DFT results

AuFORa (space group P4/nmm) by HSE06 -> heat of formation -1.67 eV per atom
Ca3S2Se (space group P-3m1), under biaxial strain of -3.6% in the (10-10) plane, other dimensions fixed by r2SCANh -> calculated direct band gap 3.749 eV